Computed values

A substitutional Si impurity at the Pd site in TiPdGe (No. 157) (sublattice concentration 1/9) was studied in DFT (r2SCAN), where its ΔE_sub equals 1.7 eV.

Within DFT (r2SCAN), a substitutional S impurity at the O site in Li5AuO4 (No. 12) (sublattice concentration 1/16) is found to have a ΔE_sub of 2.5 eV.